First-principles data

DFT (r2SCAN) predicts that the 36 Zn atoms in Ga-Zn-O in the amorphous phase (Ga:Zn at. ratio 1:1) (no defects, quench #7) (remark: not checked against measurements; a learned potential made the glass) has a width (standard deviation) of the distribution of initial-state 1s shifts over zinc atoms of 0.28 eV, a most negative Zn 1s core-level binding-energy shift from the average (initial-state approximation) of -0.86 eV and a highest initial-state Zn 1s binding energy minus the mean for the same atoms of 0.49 eV.